The (010) surface of FeSb2 (space group Pnnm) (9.6 Å film) was studied in DFT (PBEsol) (remark: doubtful), where its mean NN distance equals 2.480 Å, its slab thickness between the outermost nuclei equals 8.417 Å and its separation of the closest pair of atoms equals 2.419 Å.
Within PET-OMat-S (machine-learned potential), Ge substituting for As (site 1 of 2) in Al7P2As2Sb3 (space group Cm) (1 in 6) is found to have a substitutional energy of 1.44 eV.
Arsenic replacing selenium (As_Se) in Cd₆S₅Se (space group P3m1) (1-in-4 replacement) was studied in DFT (PBEsol) (remark: doubtful: the moment doesn't fit the electron count, so bands are partly filled on this k-mesh), where its total spin moment ms of the cell equals 0.556 Bohr magnetons and its largest single-site spin moment (m_max) equals 0.145 Bohr magnetons.
Sulfur replacing phosphorus (S_P) (site 1 of 4) in In₅P₄As (space group R3m) (doped with 8.33% sulfur) was studied in DFT (PBEsol), where its theoretical occupied-unoccupied gap equals 0.000 eV.
Manganese replacing nickel (Mn_Ni) in CoNiGeSi₃ (space group R3m) (1-in-4 replacement) was studied in DFT (PBE), where its cell length a equals 3.869 Å, its lattice parameter c equals 19.01 Å, its mean dopant-site bond length (CN = 8) equals 2.363 Å and its change in average atomic volume equals 0.369 %.
Cs₄TeSe₅ (space group Cm) was studied in MACE-MPA-0 (machine-learned potential), where its V/N equals 41.9 A^3/atom.
Within WC, the wurtzite MgTe(101̄0) surface (8.0 Å thin film) is found to have an ionisation energy of 5.86 eV.
Te substituting for Br in H2Cd2O2BrCl (space group P3m1) (1 in 4) was studied in DFT (PBEsol), where its cell length a equals 3.680 Å, its lattice parameter c equals 10.68 Å, its mean dopant-site bond length (CN = 6) equals 2.864 Å and its change in average atomic volume equals 1.813 %.
Within RPBE, hcp Pt (space group P63/mmc) is found to have a theoretical E_gap of 0.00 eV. Measurements on Pt (phase not stated) find a band gap of 0 eV (a metal, no gap).
LaGeSi (space group I4̄m2) was studied in DFT (PBE), where its V/N equals 23.1 A^3/atom.
Within DFT-LDA, CuAu-I ordered InGaAs₂ (space group P4̄m2) is found to have a cell length a of 4.112 Å and a lattice parameter c of 5.843 Å.
the beta-Sn₃N₄(0001) surface (space group P6₃/m) (3.4 Å thin film) was studied in r2SCAN meta-GGA (remark: doubtful: it includes the strain energy of another functional's geometry), where its E_surf equals 0.99 J m⁻².